Calculated properties

- monoclinic AlSF [P2₁/m]: r2SCAN+D3(BJ) mean distance between the F site and its first-shell neighbors 1.655 angstrom